Q: What does r2SCAN+rVV10 give for Bi2Pd4Ba3Sb2 (space group P-3m1, trigonal)?
A: The V_zz(Bi) is -9.59 ×10²¹ V/m², the EFG asymmetry parameter η at the Bi site is 0.00, the Bi quadrupolar coupling magnitude is 97.9 MHz, the highest-frequency Bi NQR line is 16.3 MHz, the V_zz(Sb) is -15.5 ×10²¹ V/m² and the EFG asymmetry parameter η at the Sb site is 0.00.

Task: estimate the DFT (r2SCAN) result for AlSr2O3F (space group P4/nmm, tetragonal).
Answer: V_zz(Al) 1.25 ×10²¹ V/m², EFG asymmetry parameter η at the Al site 0.00, Al quadrupolar coupling magnitude 4.43 MHz, highest-frequency Al NQR line 1.33 MHz, V_zz(F) -0.69 ×10²¹ V/m² and EFG asymmetry parameter η at the F site 0.00

Q: What does DFT (r2SCAN) give for Zn8Mg3Y (space group P3m1, trigonal)?
A: The V_zz(Y) is -2.13 ×10²¹ V/m² and the EFG asymmetry parameter η at the Y site is 0.00.

Task: estimate the r2SCAN+rVV10 result for Rb2SHI (space group P2_1/m, monoclinic).
Answer: V_zz(H) 2.27 ×10²¹ V/m², EFG asymmetry parameter η at the H site 0.00, H quadrupolar coupling magnitude 0.157 MHz, highest-frequency H NQR line 0.118 MHz, V_zz(S) 19.5 ×10²¹ V/m² and EFG asymmetry parameter η at the S site 0.04

Q: What does r2SCAN+rVV10 give for WTa3Se8 (space group Cm, monoclinic)?
A: The V_zz(W) is 15.1 ×10²¹ V/m² and the EFG asymmetry parameter η at the W site is 0.83.

Q: What does DFT (r2SCAN) give for AlPdNb (space group I4mm, tetragonal)?
A: The V_zz(Nb) is 2.31 ×10²¹ V/m², the EFG asymmetry parameter η at the Nb site is 0.00, the Nb quadrupolar coupling magnitude is 17.8 MHz, the highest-frequency Nb NQR line is 2.97 MHz, the V_zz(Pd) is 0.05 ×10²¹ V/m² and the EFG asymmetry parameter η at the Pd site is 0.00.

Q: What does DFT (r2SCAN) give for Y3O3Te (space group R-3, rhombohedral)?
A: The V_zz(Y) is 2.72 ×10²¹ V/m², the EFG asymmetry parameter η at the Y site is 0.66, the V_zz(O) is -1.76 ×10²¹ V/m², the EFG asymmetry parameter η at the O site is 0.33, the O quadrupolar coupling magnitude is 1.09 MHz and the highest-frequency O NQR line is 0.320 MHz.

Q: What does DFT (r2SCAN) give for GaBa4O (space group P2_1/m, monoclinic)?
A: The V_zz(Ga) is -4.73 ×10²¹ V/m², the EFG asymmetry parameter η at the Ga site is 0.42, the Ga quadrupolar coupling magnitude is 19.5 MHz, the highest-frequency Ga NQR line is 10.1 MHz, the V_zz(O) is 1.69 ×10²¹ V/m² and the EFG asymmetry parameter η at the O site is 0.90.

Q: What does DFT (r2SCAN) give for UScAcO6 (space group P-31c, trigonal)?
A: The V_zz(Sc) is 1.62 ×10²¹ V/m², the EFG asymmetry parameter η at the Sc site is 0.00, the Sc quadrupolar coupling magnitude is 8.61 MHz, the highest-frequency Sc NQR line is 1.84 MHz, the V_zz(Ac) is -4.96 ×10²¹ V/m² and the EFG asymmetry parameter η at the Ac site is 0.00.

Task: estimate the r2SCAN+rVV10 result for K4EuGe2Se6 (space group C2).
Answer: V_zz(Eu) -2.98 ×10²¹ V/m², EFG asymmetry parameter η at the Eu site 0.17, Eu quadrupolar coupling magnitude 65.0 MHz, highest-frequency Eu NQR line 19.4 MHz, V_zz(Ge) -5.54 ×10²¹ V/m² and EFG asymmetry parameter η at the Ge site 0.10

Q: What does r2SCAN+rVV10 give for Sr2Sc2Sb2S (space group I4/mmm)?
A: The V_zz(Sr) is -4.35 ×10²¹ V/m², the EFG asymmetry parameter η at the Sr site is 0.00, the Sr quadrupolar coupling magnitude is 32.1 MHz, the highest-frequency Sr NQR line is 5.35 MHz, the V_zz(Sc) is -6.00 ×10²¹ V/m² and the EFG asymmetry parameter η at the Sc site is 0.44.

Task: estimate the DFT (r2SCAN) result for AgPd4Sr2Ge3 (space group P-4m2, tetragonal).
Answer: V_zz(Sr) 1.09 ×10²¹ V/m², EFG asymmetry parameter η at the Sr site 0.82, Sr quadrupolar coupling magnitude 8.06 MHz, highest-frequency Sr NQR line 1.27 MHz, V_zz(Ag) 4.47 ×10²¹ V/m² and EFG asymmetry parameter η at the Ag site 0.00

Q: What does DFT (r2SCAN) give for AlNi2MgLa8 (space group Imm2, orthorhombic)?
A: The V_zz(Mg) is -0.27 ×10²¹ V/m², the EFG asymmetry parameter η at the Mg site is 0.65, the Mg quadrupolar coupling magnitude is 1.30 MHz, the highest-frequency Mg NQR line is 0.364 MHz, the V_zz(Al) is 0.53 ×10²¹ V/m² and the EFG asymmetry parameter η at the Al site is 0.44.

Q: What does r2SCAN+rVV10 give for Bi2PbMg2 (space group P-3m1, trigonal)?
A: The V_zz(Mg) is 0.061 ×10²¹ V/m², the EFG asymmetry parameter η at the Mg site is 0.00, the Mg quadrupolar coupling magnitude is 0.293 MHz, the highest-frequency Mg NQR line is 0.088 MHz, the V_zz(Pb) is 2.58 ×10²¹ V/m² and the EFG asymmetry parameter η at the Pb site is 0.00.

Task: estimate the DFT (r2SCAN) result for Al3Y9N2 (space group P-3m1, trigonal).
Answer: V_zz(N) 0.02 ×10²¹ V/m²

Task: estimate the DFT (r2SCAN) result for TmPb2SbO6 (space group C2/c, monoclinic).
Answer: V_zz(Pb) -13.8 ×10²¹ V/m², EFG asymmetry parameter η at the Pb site 0.13, V_zz(Sb) 3.17 ×10²¹ V/m², EFG asymmetry parameter η at the Sb site 0.31, Sb quadrupolar coupling magnitude 41.6 MHz and highest-frequency Sb NQR line 12.3 MHz

Task: estimate the DFT (r2SCAN) result for Au2Cu8Ni (space group C2/m, monoclinic).
Answer: V_zz(Ni) -0.42 ×10²¹ V/m², EFG asymmetry parameter η at the Ni site 0.84, Ni quadrupolar coupling magnitude 1.66 MHz and highest-frequency Ni NQR line 0.923 MHz

Q: What does r2SCAN+U give for Mn2ZnK3F9 (space group P-3m1, trigonal)?
A: The V_zz(Zn) is 0.143 ×10²¹ V/m², the EFG asymmetry parameter η at the Zn site is 0.00, the Zn quadrupolar coupling magnitude is 0.423 MHz, the highest-frequency Zn NQR line is 0.127 MHz, the V_zz(Mn) is -0.087 ×10²¹ V/m² and the EFG asymmetry parameter η at the Mn site is 0.00.

Task: estimate the r2SCAN+U result for PuRaCl6 (space group R-3, rhombohedral).
Answer: V_zz(Ra) 1.68 ×10²¹ V/m², EFG asymmetry parameter η at the Ra site 0.00, V_zz(Cl) 5.83 ×10²¹ V/m², EFG asymmetry parameter η at the Cl site 0.22, Cl quadrupolar coupling magnitude 11.5 MHz and highest-frequency Cl NQR line 5.81 MHz

Task: estimate the DFT (r2SCAN) result for AgVSb (space group P4/nmm, tetragonal).
Answer: V_zz(Sb) -17.1 ×10²¹ V/m², EFG asymmetry parameter η at the Sb site 0.00, Sb quadrupolar coupling magnitude 225 MHz and highest-frequency Sb NQR line 67.4 MHz

Q: What does DFT (r2SCAN) give for Al3Rh2Ba (space group Cmcm, orthorhombic)?
A: The V_zz(Ba) is -13.7 ×10²¹ V/m², the EFG asymmetry parameter η at the Ba site is 0.83, the Ba quadrupolar coupling magnitude is 78.4 MHz, the highest-frequency Ba NQR line is 43.5 MHz, the V_zz(Rh) is -11.7 ×10²¹ V/m² and the EFG asymmetry parameter η at the Rh site is 0.22.

Q: What does DFT (r2SCAN) give for Ag3Mg2Ca3 (space group P6_3/mcm, hexagonal)?
A: The V_zz(Ca) is -0.91 ×10²¹ V/m², the EFG asymmetry parameter η at the Ca site is 0.40, the Ca quadrupolar coupling magnitude is 0.901 MHz, the highest-frequency Ca NQR line is 0.190 MHz, the V_zz(Mg) is -0.29 ×10²¹ V/m² and the EFG asymmetry parameter η at the Mg site is 0.00.

Task: estimate the DFT (r2SCAN) result for GaLiCs2F6 (space group P-3m1, trigonal).
Answer: V_zz(Cs) 4.08 ×10²¹ V/m², EFG asymmetry parameter η at the Cs site 0.00, Cs quadrupolar coupling magnitude 0.338 MHz, highest-frequency Cs NQR line 0.072 MHz, V_zz(Li) 0.111 ×10²¹ V/m² and EFG asymmetry parameter η at the Li site 0.00

Q: What does r2SCAN+rVV10 give for AuFr2Br7 (space group I4/mmm, tetragonal)?
A: The V_zz(Fr) is 0.29 ×10²¹ V/m² and the EFG asymmetry parameter η at the Fr site is 0.00.

Q: What does r2SCAN+rVV10 give for Cs8HI4Br3 (space group R-3m)?
A: The V_zz(H) is -0.006 ×10²¹ V/m², the EFG asymmetry parameter η at the H site is 0.00, the H quadrupolar coupling magnitude is 0.0004 MHz, the highest-frequency H NQR line is 0.0003 MHz, the V_zz(Br) is -1.12 ×10²¹ V/m² and the EFG asymmetry parameter η at the Br site is 0.67.

Task: estimate the DFT (r2SCAN) result for Ti4Fe2O (space group Fd-3m).
Answer: V_zz(Fe) -0.92 ×10²¹ V/m², EFG asymmetry parameter η at the Fe site 0.00, V_zz(O) -0.11 ×10²¹ V/m², EFG asymmetry parameter η at the O site 0.00, O quadrupolar coupling magnitude 0.068 MHz and highest-frequency O NQR line 0.020 MHz

Task: estimate the DFT (r2SCAN) result for Al2Dy2SrO7 (space group I4/mmm, tetragonal).
Answer: V_zz(Sr) 5.12 ×10²¹ V/m², EFG asymmetry parameter η at the Sr site 0.00, Sr quadrupolar coupling magnitude 37.8 MHz, highest-frequency Sr NQR line 6.30 MHz, V_zz(Al) 1.61 ×10²¹ V/m² and EFG asymmetry parameter η at the Al site 0.00

Q: What does DFT (r2SCAN) give for PtKAtO6 (space group P312, trigonal)?
A: The V_zz(O) is -14.9 ×10²¹ V/m², the EFG asymmetry parameter η at the O site is 0.61, the O quadrupolar coupling magnitude is 9.20 MHz and the highest-frequency O NQR line is 2.60 MHz.

Q: What does DFT (r2SCAN) give for Ni6Zn5Ge (space group Immm)?
A: The V_zz(Ge) is -2.50 ×10²¹ V/m², the EFG asymmetry parameter η at the Ge site is 0.32, the Ge quadrupolar coupling magnitude is 11.8 MHz and the highest-frequency Ge NQR line is 1.96 MHz.

Task: estimate the DFT (r2SCAN) result for LiPbLuSe3 (space group C2/m).
Answer: V_zz(Li) -0.087 ×10²¹ V/m², EFG asymmetry parameter η at the Li site 0.48, Li quadrupolar coupling magnitude 0.084 MHz, highest-frequency Li NQR line 0.044 MHz, V_zz(Pb) 17.4 ×10²¹ V/m² and EFG asymmetry parameter η at the Pb site 0.28

Task: estimate the r2SCAN+rVV10 result for InLiK2P2 (space group Ibam, orthorhombic).
Answer: V_zz(P) -5.62 ×10²¹ V/m² and EFG asymmetry parameter η at the P site 0.16

Q: What does DFT (r2SCAN) give for Fe4GaGe3 (space group R3)?
A: The V_zz(Ga) is -6.22 ×10²¹ V/m², the EFG asymmetry parameter η at the Ga site is 0.00, the Ga quadrupolar coupling magnitude is 25.7 MHz, the highest-frequency Ga NQR line is 12.9 MHz, the V_zz(Ge) is -7.88 ×10²¹ V/m² and the EFG asymmetry parameter η at the Ge site is 0.13.